Computed values

Task: estimate the DFT (LDA) result for Rb₂LiIrI₄Br₂ in #12 (remark: doubtful: it includes the strain energy of another functional's geometry).
Answer: excess enthalpy over a mechanical mixture of P-3m1 Rb₂LiIrBr₆ and P-3m1 Rb₂LiIrI₆ -3.600 meV per atom